Relaxed structures from a DFT study of interstitial H near the interface of Si3N4 on Si(111)

They can include metastable forms and reference structures, such as a clean host or a free molecule. Learned potentials proposed many of the starting structures, and made any amorphous part.

A periodic cell (H26N83Si172, charge -1), relaxed in r2SCAN:
281
Lattice="11.5491 0 0 0 13.3358 0 -0.9832 0.6514 26.3475" pbc="T T T"
Si 11.137 6.653 0.44
Si 1.609 3.386 0.508
Si 7.416 6.496 0.457
Si 3.604 6.915 0.578
Si 11.221 0.314 0.747
Si 5.266 3.591 0.717
Si 1.776 10.166 0.66
Si 5.68 10.202 0.726
Si 3.487 0.179 0.788
Si 9.323 10.222 0.943
Si 9.329 3.38 1.004
Si 7.497 0.169 1.165
Si 1.634 5.681 1.195
Si 11.304 8.925 1.163
Si 7.469 8.848 1.396
Si 5.434 5.756 1.535
Si 3.678 9.093 1.461
Si 1.562 12.386 1.503
Si 3.478 2.377 1.59
Si 7.25 2.468 1.617
Si 9.315 5.661 1.59
Si 5.465 12.4 1.563
Si 11.316 2.418 1.729
Si 9.453 12.406 1.818
Si 11.289 8.569 3.512
Si 1.685 5.661 3.667
Si 7.448 8.996 3.795
Si 3.616 9.067 3.817
Si 3.584 2.42 3.933
Si 9.32 5.673 3.926
Si 5.504 5.781 3.899
Si 5.487 12.4 3.905
Si 1.693 12.491 3.873
Si 7.344 2.436 3.951
Si 11.297 2.396 4.038
H 11.297 10.152 4.135
Si 9.391 12.482 4.101
Si 1.71 7.853 4.52
Si 3.591 4.632 4.648
Si 11.312 4.641 4.647
Si 9.355 7.889 4.607
Si 3.571 11.275 4.622
Si 7.437 11.254 4.61
Si 5.481 1.273 4.719
Si 7.381 4.62 4.717
Si 5.518 7.985 4.673
Si 1.69 1.319 4.755
Si 9.296 1.366 4.758
Si -0.181 11.615 4.87
Si 1.682 7.927 6.92
Si -0.256 4.617 7.016
Si 3.596 4.616 7.028
Si 5.515 7.973 7.026
Si 9.387 7.955 6.973
Si 3.591 11.29 6.962
Si 7.416 11.295 6.985
Si 1.678 1.292 7.101
Si 5.511 1.303 7.068
Si 9.332 1.307 7.108
Si 7.439 4.632 7.061
Si -0.228 11.344 7.141
Si 1.694 10.153 7.718
Si 9.355 10.188 7.712
Si -0.235 6.836 7.755
Si 3.599 6.829 7.794
Si 7.44 6.86 7.783
Si 5.5 10.201 7.8
Si 3.611 13.486 7.806
Si -0.268 0.232 7.895
Si 1.66 3.531 7.855
Si 5.534 3.527 7.869
Si 9.357 3.519 7.871
Si 7.405 13.507 7.875
Si 1.695 10.191 10.042
Si 9.355 10.19 10.036
Si -0.228 6.829 10.104
Si 7.42 6.843 10.135
Si 3.634 13.475 10.139
Si 1.65 3.535 10.232
Si 3.629 6.799 10.165
Si 5.501 10.201 10.165
Si -0.252 0.256 10.255
Si 5.575 3.519 10.253
Si 9.351 3.493 10.25
Si 7.404 13.496 10.267
Si -0.246 9.087 10.713
Si 3.613 2.37 10.834
Si 3.563 9.037 10.839
Si 7.449 9.076 10.84
Si 9.358 5.753 10.873
Si 1.696 12.41 10.882
Si 9.378 12.378 10.886
Si 1.688 5.769 11.011
Si -0.272 2.473 11.147
Si 5.554 5.736 11.103
Si 5.477 12.371 11.118
Si 7.451 2.36 11.172
Si -0.271 9.087 13.001
Si 3.604 2.356 13.129
Si 9.36 5.813 13.194
Si 3.481 9.052 13.152
Si 7.402 9.087 13.158
Si 9.384 12.35 13.208
Si 1.675 12.458 13.217
Si 1.778 5.811 13.402
Si 7.473 2.313 13.649
Si -0.298 2.589 13.568
Si 5.598 5.739 13.552
Si 5.405 12.322 13.559
Si 9.369 8.055 13.876
Si -0.196 11.259 13.888
Si 1.661 1.372 14.03
Si 5.437 8.094 14.003
Si 7.455 11.251 14.029
Si 3.644 4.485 14.089
Si 1.532 8.067 14.077
Si -0.25 5.04 14.212
Si 3.39 11.128 14.179
Si 9.537 1.073 14.297
Si 5.314 1.218 14.337
Si 7.639 4.664 14.344
H 7.64 11.041 15.499
N 9.681 8.231 15.597
N 5.385 8.695 15.63
N 0.149 11.225 15.632
N 1.945 1.457 15.743
N 3.528 3.881 15.695
H 7.095 2.144 15.795
N -0.542 5.878 15.833
N 1.038 8.434 15.805
N 3 10.457 15.823
N 9.85 13.588 15.861
N 8.093 4.814 16.046
H 9.37 9.124 15.97
N 4.771 1.233 16.073
H 6.138 8.351 16.223
Si 3.334 2.243 16.315
Si -0.424 7.621 16.317
Si 1.329 10.109 16.327
H 1.533 0.773 16.382
Si 9.722 5.009 16.646
Si 4.3 9.57 16.63
H -0.305 3.163 16.658
Si -0.584 12.4 16.661
N 7.152 2.248 16.808
N 10.275 3.385 16.856
Si 8.764 13.359 17.195
Si 7.103 3.941 17.264
Si 4.023 4.395 17.281
N 7.041 13.01 17.267
Si 5.939 1.151 17.374
N 5.629 4.617 17.515
H 3.223 7.629 17.513
H 8.19 7.849 17.542
H 3.514 12.426 17.579
H 1.99 5.428 17.672
N 5.218 10.569 17.68
N 9.669 11.904 17.663
N 0.647 13.056 17.738
N 3.657 8.504 17.797
N 3.25 2.873 17.896
N 2.93 5.528 18.041
N 0.995 10.401 18.03
Si 6.611 11.501 18.036
N 10.84 8.156 18.052
H 0.309 0.559 18.206
N 9.584 5.8 18.174
Si 9.643 2.711 18.287
N 9.383 1.038 18.434
Si 9.28 7.425 18.41
N 7.849 10.355 18.532
N 3.22 12.159 18.514
N 8.168 3.605 18.646
Si 1.554 11.938 18.715
H 10.102 5.37 18.933
N 5.128 1.43 19.019
Si 0.087 9.337 19.044
Si 9.244 11.21 19.136
H 0.156 3.503 19.163
Si 4.453 11.152 19.179
Si 4.436 8.372 19.305
N -0.598 2.886 19.435
N 6.128 8.108 19.372
H 7.332 1.067 19.547
Si 3.753 2.548 19.456
N 5.886 12.064 19.483
Si 7.343 9.249 19.682
Si 3.072 5.569 19.751
Si 8.692 0.662 19.944
H 1.639 1.691 19.926
N 8.478 7.773 20.002
N 10.344 10.156 20.009
Si 7.784 4.17 20.178
N 3.707 7.116 20.155
Si 5.581 13.58 20.173
N 4.056 4.151 20.276
N 6.6 5.408 20.292
N 4.128 9.809 20.268
N 8.592 12.324 20.31
N 1.183 8.996 20.36
N 1.504 11.966 20.449
N 2.434 1.967 20.498
N 1.518 6.101 20.536
Si 6.827 7.007 20.474
Si 2.199 7.68 20.836
H 9.081 7.875 20.826
N 9.278 4.51 20.937
Si 10.374 3.149 21.01
N 9.17 1.806 21.16
N 6.767 3.229 21.237
Si 5.499 4.404 21.228
N 7.196 9.933 21.218
N 4.369 12.955 21.269
Si 1.36 10.486 21.376
N 6.57 0.644 21.571
Si 2.767 12.508 21.627
Si 7.734 11.549 21.713
N 0.333 3.906 21.792
Si 10.208 10.106 21.787
Si 0.653 5.568 21.904
Si 7.608 1.953 21.978
Si 3.767 9.64 22.041
N 6.526 7.352 22.145
Si 2.066 1.952 22.215
N 2.741 10.929 22.341
N 2.727 8.25 22.382
Si 9.418 5.032 22.526
N 10.695 6.21 22.504
N 0.145 10.441 22.519
Si 6.602 8.972 22.553
N 9.115 11.174 22.6
Si 5.486 13.135 22.578
N 9.602 8.703 22.76
N 2.419 13.668 22.778
N 5.171 4.987 22.867
N 6.525 11.886 23.012
H 2.587 5.474 23.123
N 5.077 9.544 23.073
N 0.592 1.913 23.198
N 3.327 2.689 23.248
N 8.035 5.486 23.313
N 1.668 5.883 23.291
N 9.948 3.614 23.413
Si 6.445 6.108 23.39
Si 0.097 3.52 23.5
Si 10.474 7.471 23.644
N 7.812 1.892 23.673
Si 1.965 7.543 23.783
Si 8.902 9.931 23.796
Si 3.293 1.071 24.038
Si 4.384 3.851 24.006
N 4.959 13.908 24.015
N 0.414 8.211 24.129
N 7.287 9.533 24.087
Si 5.939 10.652 24.081
Si 0.195 9.952 24.179
Si 6.356 1.524 24.57
Si 9.12 2.663 24.595
Si 0.582 1.704 24.911
N 5.604 2.987 24.865
N 10.175 10.198 24.9
Si 8.339 5.685 24.997
H 3.899 7.966 24.975
H 2.056 11.161 24.983
N 6.72 6.445 25.147
N 9.677 6.84 25.102
N 0.631 3.483 25.171
H 6.282 3.661 25.218
N 2.952 7.658 25.177
H 4.947 12.255 25.233
H 3.327 5.54 25.331
N 1.142 10.832 25.268
H 10.138 11.136 25.284
N 2.161 0.99 25.393
N 10.345 1.462 25.359
N 3.861 4.681 25.397
N 5.045 11.249 25.382
N 8.522 4.023 25.597
H 7.672 13.325 25.61
N 7.064 0.756 25.871
H 8.117 11.278 25.858

A periodic cell (H26N83Si172, charge +1), relaxed in r2SCAN:
281
Lattice="11.5491 0 0 0 13.3358 0 -0.9832 0.6514 26.3475" pbc="T T T"
Si 7.422 6.509 0.446
Si 1.607 3.393 0.49
Si 11.136 6.688 0.459
Si 3.61 6.932 0.56
Si 1.783 10.195 0.648
Si 11.217 0.317 0.73
Si 5.268 3.605 0.697
Si 5.673 10.221 0.705
Si 3.484 0.196 0.771
Si 9.309 10.248 0.917
Si 9.336 3.391 1.001
Si 7.484 0.191 1.144
Si 1.638 5.695 1.167
Si 11.309 9.011 1.227
Si 7.461 8.863 1.361
Si 3.676 9.107 1.446
Si 5.435 5.767 1.519
Si 1.566 12.404 1.49
Si 5.457 12.417 1.542
Si 3.479 2.392 1.571
Si 7.249 2.484 1.601
Si 9.317 5.673 1.59
Si 11.318 2.419 1.716
Si 9.425 12.428 1.799
Si 1.672 5.695 3.651
Si 11.327 9.039 3.697
Si 7.414 9.007 3.759
Si 3.625 9.068 3.804
Si 3.55 2.397 3.912
Si 7.377 2.424 3.937
Si 9.34 5.71 3.926
Si 5.503 5.755 3.88
Si 1.624 12.408 3.859
Si 5.471 12.425 3.88
Si 11.297 2.386 4.023
Si 9.415 12.403 4.078
Si 1.683 7.907 4.514
Si 9.381 7.967 4.541
Si 3.561 4.627 4.631
Si 11.317 4.64 4.636
Si 3.561 11.282 4.609
Si 7.406 11.268 4.593
Si 1.664 1.266 4.747
Si 5.475 1.299 4.712
Si 9.32 1.315 4.749
Si 7.404 4.63 4.707
Si 5.508 7.961 4.666
Si 11.323 11.225 4.678
Si 1.757 7.94 6.908
Si 9.056 8.133 6.851
Si -0.248 4.536 6.999
Si 3.59 4.604 7.016
Si 7.44 4.611 7.046
Si 5.489 7.977 7.018
Si -0.238 11.282 7.013
Si 3.578 11.282 6.952
Si 7.363 11.328 6.966
Si 1.68 1.258 7.091
Si 5.498 1.303 7.059
Si 9.33 1.286 7.096
H 10.333 7.482 7.54
Si 1.677 10.157 7.735
Si 9.31 10.273 7.729
Si 3.618 6.803 7.818
Si 7.363 6.823 7.814
Si 5.479 10.198 7.811
Si 3.609 13.469 7.811
Si 1.677 3.488 7.865
Si 5.526 3.519 7.872
Si 9.346 3.495 7.884
Si 0.089 6.64 7.899
Si -0.269 13.519 7.851
Si 7.387 13.52 7.879
Si 9.345 10.172 10.049
Si 1.698 10.181 10.054
Si 3.634 13.458 10.142
Si 1.652 3.507 10.243
Si -0.19 6.796 10.205
Si 3.643 6.786 10.188
Si 7.427 6.837 10.161
Si 5.493 10.192 10.173
Si -0.256 13.546 10.221
Si 5.573 3.508 10.257
Si 9.349 3.466 10.257
Si 7.398 13.481 10.272
Si -0.244 9.081 10.718
Si 3.618 2.352 10.844
Si 9.36 5.724 10.882
Si 3.562 9.023 10.852
Si 7.438 9.07 10.854
Si 1.694 12.396 10.888
Si 9.372 12.364 10.894
Si -0.276 2.434 11.135
Si 1.728 5.729 11.065
Si 5.562 5.718 11.125
Si 5.473 12.361 11.132
Si 7.445 2.343 11.182
Si -0.276 9.081 13.009
Si 3.606 2.347 13.138
Si 9.36 5.806 13.202
Si 3.478 9.047 13.163
Si 7.397 9.083 13.171
Si 9.381 12.344 13.216
Si 1.673 12.451 13.222
Si 1.791 5.802 13.442
Si -0.297 2.572 13.568
Si 5.602 5.734 13.569
Si 5.403 12.316 13.572
Si 7.469 2.305 13.658
Si 9.365 8.049 13.881
Si -0.198 11.255 13.894
Si 1.663 1.364 14.038
Si 5.434 8.088 14.014
Si 7.453 11.247 14.036
Si 3.653 4.473 14.102
Si 1.531 8.064 14.088
Si -0.248 5.035 14.216
Si 3.388 11.124 14.185
Si 9.535 1.067 14.303
Si 5.313 1.21 14.35
Si 7.639 4.656 14.352
H 7.644 11.036 15.504
N 9.68 8.228 15.595
N 5.387 8.694 15.635
N 0.15 11.224 15.63
N 1.948 1.448 15.745
N 3.532 3.869 15.698
H 7.082 2.148 15.795
N -0.546 5.874 15.825
N 1.035 8.434 15.803
N 3 10.455 15.821
N 9.848 13.583 15.857
N 8.091 4.815 16.044
H 9.358 9.113 15.976
N 4.772 1.226 16.076
H 6.131 8.339 16.233
Si 3.335 2.236 16.324
Si -0.426 7.619 16.323
Si 1.329 10.11 16.332
H 1.528 0.77 16.388
Si 9.719 5.008 16.646
Si 4.301 9.572 16.637
H -0.3 3.174 16.669
Si -0.582 12.398 16.665
N 7.149 2.251 16.807
N 10.271 3.382 16.839
Si 8.764 13.357 17.197
Si 7.098 3.942 17.267
Si 4.021 4.394 17.286
N 7.043 13.01 17.265
Si 5.943 1.15 17.381
N 5.627 4.623 17.509
H 3.224 7.629 17.515
H 8.189 7.846 17.538
H 3.517 12.435 17.58
H 1.986 5.426 17.674
N 5.219 10.574 17.679
N 9.67 11.904 17.663
N 0.65 13.06 17.734
N 3.655 8.506 17.798
N 3.249 2.872 17.899
N 2.927 5.529 18.038
N 0.993 10.405 18.029
Si 6.613 11.504 18.039
N 10.84 8.157 18.051
H 0.308 0.56 18.204
N 9.59 5.802 18.171
Si 9.64 2.713 18.276
N 9.386 1.04 18.429
Si 9.278 7.426 18.41
N 7.851 10.359 18.532
N 3.221 12.164 18.513
N 8.168 3.609 18.641
Si 1.556 11.942 18.716
H 10.126 5.379 18.921
N 5.131 1.433 19.019
Si 0.088 9.339 19.046
H 0.163 3.507 19.142
Si 9.245 11.212 19.139
Si 4.454 11.158 19.18
Si 4.436 8.376 19.306
N -0.597 2.898 19.418
N 6.129 8.116 19.37
H 7.337 1.07 19.547
Si 3.755 2.549 19.459
N 5.888 12.068 19.485
Si 3.071 5.573 19.75
Si 7.344 9.255 19.683
Si 8.699 0.666 19.943
H 1.64 1.693 19.922
N 8.478 7.776 20.001
N 10.345 10.156 20.01
Si 7.787 4.18 20.173
N 3.709 7.118 20.154
Si 5.585 13.584 20.173
N 4.056 4.154 20.275
N 6.6 5.414 20.287
N 4.128 9.814 20.267
N 8.599 12.328 20.313
N 1.184 9.001 20.36
N 1.505 11.97 20.449
N 2.433 1.969 20.496
N 1.517 6.107 20.533
Si 6.826 7.013 20.47
Si 2.201 7.685 20.832
H 9.083 7.876 20.824
N 9.281 4.521 20.935
Si 10.378 3.16 20.991
N 9.177 1.817 21.155
N 6.771 3.238 21.232
Si 5.501 4.41 21.221
N 7.203 9.938 21.221
N 4.371 12.963 21.271
Si 1.361 10.49 21.376
N 6.575 0.653 21.572
Si 2.769 12.512 21.625
Si 7.742 11.555 21.716
N 0.329 3.913 21.785
Si 10.21 10.108 21.788
Si 0.657 5.575 21.903
Si 7.613 1.962 21.97
Si 3.768 9.647 22.038
N 6.526 7.358 22.143
Si 2.066 1.955 22.208
N 2.742 10.935 22.343
N 2.729 8.256 22.379
Si 9.423 5.041 22.523
N 10.703 6.213 22.52
N 0.147 10.44 22.521
Si 6.603 8.977 22.551
N 9.12 11.176 22.608
Si 5.49 13.142 22.576
N 9.605 8.704 22.764
N 2.419 13.673 22.777
N 5.179 4.991 22.866
N 6.531 11.895 23.013
H 2.599 5.486 23.105
N 5.078 9.55 23.071
N 0.591 1.92 23.191
N 3.326 2.696 23.246
N 8.047 5.509 23.317
N 1.678 5.885 23.288
N 9.949 3.631 23.421
Si 6.448 6.115 23.383
Si 0.096 3.528 23.489
Si 10.481 7.481 23.649
N 7.811 1.914 23.669
Si 1.971 7.547 23.775
Si 8.904 9.93 23.797
Si 3.296 1.079 24.029
Si 4.384 3.858 23.997
N 4.963 13.916 24.016
N 0.422 8.213 24.142
N 7.287 9.538 24.091
Si 5.941 10.659 24.072
Si 0.196 9.953 24.178
Si 6.354 1.54 24.559
Si 9.118 2.679 24.588
Si 0.582 1.709 24.897
N 5.599 2.999 24.874
N 10.176 10.186 24.914
Si 8.347 5.705 24.996
H 3.91 7.969 24.961
H 2.041 11.197 24.963
N 9.675 6.877 25.128
N 0.634 3.488 25.165
H 6.286 3.678 25.201
N 6.723 6.453 25.152
N 2.963 7.664 25.17
H 4.934 12.268 25.207
H 3.321 5.55 25.317
N 1.141 10.843 25.263
H 10.141 11.133 25.277
N 2.159 0.996 25.385
N 10.344 1.473 25.354
N 3.855 4.692 25.388
N 5.045 11.265 25.372
N 8.529 4.043 25.602
H 7.66 13.333 25.596
H 8.131 11.299 25.832
N 7.069 0.775 25.862

A periodic cell (H26N83Si172, net moment 1 μB), relaxed in r2SCAN:
281
Lattice="11.5491 0 0 0 13.3358 0 -0.9832 0.6514 26.3475" pbc="T T T"
Si 1.614 3.398 0.497
Si 7.429 6.517 0.456
Si 11.142 6.693 0.469
Si 3.62 6.936 0.566
Si 11.225 0.32 0.738
Si 5.275 3.61 0.707
Si 1.793 10.197 0.654
Si 5.697 10.227 0.706
Si 3.495 0.198 0.779
Si 9.323 10.25 0.925
Si 9.344 3.395 1.005
Si 7.496 0.196 1.151
Si 1.645 5.699 1.18
Si 11.32 9.012 1.257
Si 7.479 8.866 1.387
Si 3.705 9.122 1.428
Si 5.444 5.772 1.529
Si 1.577 12.407 1.498
Si 3.486 2.395 1.578
Si 7.26 2.489 1.611
Si 9.323 5.676 1.597
Si 5.471 12.421 1.55
Si 11.324 2.421 1.724
Si 9.435 12.429 1.809
Si 1.676 5.702 3.667
Si 11.331 9.032 3.718
Si 7.463 8.991 3.79
Si 3.679 9.086 3.777
Si 3.558 2.401 3.922
Si 7.388 2.431 3.948
Si 9.35 5.722 3.934
Si 5.516 5.76 3.89
Si 1.637 12.411 3.869
Si 5.495 12.428 3.89
Si 11.305 2.392 4.033
Si 9.428 12.4 4.088
Si 1.741 7.944 4.456
Si 3.568 4.633 4.634
Si 9.412 7.956 4.621
Si 3.583 11.291 4.61
Si 7.425 11.255 4.607
Si 5.488 1.303 4.717
Si 7.416 4.635 4.72
Si 11.315 4.642 4.653
Si 5.537 7.964 4.672
Si 11.339 11.223 4.688
Si 1.671 1.27 4.752
Si 9.328 1.312 4.756
Si 2.035 8.13 6.785
Si 11.245 4.518 7.014
Si 3.571 4.602 7.019
Si 5.516 7.961 7.024
Si 9.304 7.96 6.983
Si -0.232 11.278 7.024
Si 3.626 11.33 6.953
Si 7.409 11.269 6.981
Si 1.675 1.277 7.096
Si 5.522 1.315 7.065
Si 9.313 1.252 7.104
Si 7.433 4.627 7.062
H 0.692 7.378 7.302
Si 1.73 10.232 7.726
Si 9.358 10.183 7.724
Si 3.65 6.797 7.813
Si 7.409 6.848 7.805
Si 5.495 10.187 7.804
Si -0.267 13.515 7.847
Si 3.626 13.51 7.805
Si 1.645 3.511 7.861
Si 5.524 3.53 7.866
Si 9.315 3.456 7.875
Si 10.958 6.613 7.912
Si 7.388 13.471 7.875
Si 1.689 10.175 10.046
Si 9.341 10.177 10.043
Si 3.627 13.464 10.138
Si 1.633 3.511 10.234
Si -0.279 6.796 10.196
Si 3.61 6.787 10.181
Si 7.396 6.832 10.154
Si 5.492 10.191 10.167
Si -0.263 13.546 10.217
Si 5.558 3.512 10.254
Si 9.329 3.469 10.253
Si 7.39 13.479 10.269
Si -0.259 9.077 10.711
Si 3.602 2.357 10.838
Si 3.556 9.025 10.843
Si 7.436 9.064 10.848
Si 9.311 5.721 10.915
Si 1.688 12.393 10.879
Si 9.364 12.364 10.89
Si 1.673 5.743 11.019
Si -0.292 2.435 11.126
Si 5.532 5.722 11.12
Si 5.465 12.359 11.124
Si 7.431 2.342 11.177
Si -0.282 9.078 13.002
Si 3.597 2.349 13.133
Si 9.329 5.798 13.223
Si 3.471 9.044 13.156
Si 7.392 9.082 13.166
Si 9.376 12.342 13.211
Si 1.668 12.449 13.215
Si 1.764 5.802 13.408
Si -0.305 2.568 13.559
Si 5.581 5.732 13.567
Si 5.396 12.316 13.564
Si 7.458 2.304 13.655
Si 9.358 8.048 13.882
Si -0.204 11.251 13.889
Si 1.656 1.362 14.032
Si 5.428 8.088 14.008
Si 7.446 11.245 14.032
Si 3.63 4.476 14.094
Si 1.523 8.06 14.079
Si -0.265 5.032 14.211
Si 3.384 11.121 14.179
Si 9.529 1.065 14.298
Si 5.306 1.21 14.344
Si 7.617 4.654 14.364
H 7.635 11.039 15.502
N 9.678 8.231 15.598
N 5.382 8.694 15.631
N 0.146 11.221 15.63
N 1.94 1.448 15.742
N 3.517 3.874 15.698
H 7.086 2.151 15.798
N -0.553 5.873 15.828
N 1.034 8.43 15.803
N 2.997 10.455 15.821
N 9.847 13.584 15.857
H 9.366 9.123 15.973
N 4.765 1.229 16.076
N 8.079 4.814 16.058
H 6.131 8.345 16.225
Si 3.327 2.237 16.32
Si -0.428 7.618 16.319
Si 1.327 10.107 16.328
H 1.525 0.768 16.384
Si 9.712 5.009 16.648
Si 4.299 9.572 16.633
H -0.309 3.171 16.662
Si -0.585 12.398 16.661
N 7.146 2.25 16.812
N 10.266 3.384 16.846
Si 8.763 13.359 17.196
Si 7.092 3.94 17.276
Si 4.013 4.392 17.284
N 7.042 13.011 17.265
Si 5.937 1.15 17.377
N 5.617 4.615 17.518
H 3.222 7.631 17.515
H 8.189 7.848 17.542
H 3.516 12.431 17.578
H 1.98 5.429 17.679
N 5.219 10.572 17.678
N 9.67 11.905 17.664
N 0.648 13.056 17.734
N 3.655 8.507 17.799
N 3.242 2.87 17.899
N 2.922 5.528 18.042
N 0.995 10.402 18.028
Si 6.613 11.504 18.036
N 10.841 8.155 18.052
H 0.309 0.559 18.201
N 9.584 5.801 18.175
Si 9.639 2.714 18.283
N 9.385 1.04 18.431
Si 9.279 7.426 18.411
N 7.851 10.359 18.532
N 3.221 12.163 18.512
N 8.165 3.606 18.649
Si 1.555 11.94 18.714
H 10.116 5.377 18.927
N 5.129 1.433 19.019
Si 0.089 9.338 19.044
H 0.158 3.51 19.149
Si 9.246 11.213 19.138
Si 4.455 11.157 19.178
Si 4.437 8.376 19.305
N -0.599 2.897 19.426
N 6.13 8.115 19.372
H 7.335 1.069 19.545
Si 3.754 2.55 19.458
N 5.888 12.069 19.482
Si 7.346 9.254 19.683
Si 3.072 5.573 19.752
Si 8.696 0.667 19.944
H 1.638 1.701 19.926
N 8.479 7.777 20.003
N 10.347 10.157 20.009
Si 7.788 4.181 20.18
N 3.71 7.118 20.154
Si 5.585 13.585 20.172
N 4.057 4.155 20.278
N 6.601 5.415 20.29
N 4.13 9.814 20.267
N 8.598 12.328 20.313
N 1.186 9 20.36
N 1.508 11.97 20.448
N 2.435 1.969 20.499
N 1.519 6.108 20.537
Si 6.828 7.014 20.474
Si 2.204 7.686 20.834
H 9.083 7.88 20.826
N 9.282 4.523 20.94
Si 10.378 3.16 21
N 9.175 1.816 21.156
N 6.772 3.241 21.239
Si 5.502 4.412 21.226
N 7.204 9.937 21.22
N 4.374 12.96 21.27
Si 1.365 10.49 21.376
N 6.572 0.658 21.57
Si 2.772 12.513 21.625
Si 7.746 11.552 21.715
N 0.335 3.913 21.789
Si 10.216 10.105 21.787
Si 0.662 5.574 21.908
Si 7.614 1.963 21.974
Si 3.773 9.649 22.039
N 6.528 7.358 22.146
Si 2.07 1.956 22.213
N 2.745 10.935 22.342
N 2.735 8.257 22.38
Si 9.426 5.041 22.529
N -0.841 6.211 22.526
N 0.152 10.44 22.521
Si 6.606 8.978 22.552
N 9.125 11.173 22.605
Si 5.494 13.143 22.575
N 9.612 8.701 22.762
N 2.425 13.673 22.779
N 5.182 4.994 22.87
N 6.539 11.898 23.008
H 2.605 5.484 23.111
N 5.083 9.556 23.072
N 0.596 1.919 23.196
N 3.332 2.696 23.248
N 8.052 5.511 23.324
N 1.685 5.886 23.29
N 9.952 3.624 23.416
Si 6.453 6.117 23.391
Si 0.1 3.526 23.494
N 7.816 1.91 23.67
Si 10.486 7.481 23.655
Si 1.979 7.548 23.778
Si 8.911 9.928 23.797
Si 3.301 1.078 24.033
Si 4.389 3.858 24.002
N 4.968 13.915 24.015
N 0.43 8.214 24.139
N 7.293 9.538 24.087
Si 5.953 10.663 24.072
Si 0.201 9.954 24.179
Si 6.361 1.538 24.563
Si 9.123 2.677 24.593
Si 0.587 1.71 24.905
N 5.605 2.997 24.872
N 10.181 10.179 24.909
Si 8.351 5.709 25.006
H 3.916 7.975 24.964
H 2.043 11.199 24.965
N 9.681 6.881 25.133
N 0.637 3.491 25.168
H 6.288 3.673 25.212
N 6.728 6.458 25.155
N 2.972 7.661 25.171
H 4.972 12.279 25.216
H 3.343 5.559 25.321
N 1.142 10.847 25.264
H 10.143 11.112 25.302
N 2.166 0.998 25.389
N 10.35 1.473 25.357
N 3.865 4.694 25.393
N 5.072 11.275 25.374
N 8.536 4.043 25.602
H 7.678 13.341 25.604
H 8.147 11.295 25.836
N 7.076 0.776 25.866
